DFT results

Compound & System & Theory & Remark & Energy barrier for the surface reaction from the adsorbed initial state [eV] \\
\hline
reaction Ru(C2H5)Cp(CO)2* → Ru(C2H5)(CO)2* + (Cp)* on Ru(10-15) precovered with 8.9 O per nm² & periodic surface cell of 1.69 square nanometres & RPBE//rev-vdW-DF2 & the layer rearranges into a higher form than its reference, and a lower one may exist; the layer has a lower arrangement that the search missed; the search may have missed a lower arrangement of the layer; DFT didn't follow the whole path & 2.65 \\
reaction Ir(C2H4)2(Cp)* → Ir(C2H4)2* + (Cp)* on Ir(111) precovered with 5.6 CO per nm² & periodic surface cell of 1.61 square nanometres & optB88-vdW//rev-vdW-DF2 & the same calculation in rev-vdW-DF2 missed its lab check on clean surfaces' barriers; DFT didn't follow the whole path & 0.87 \\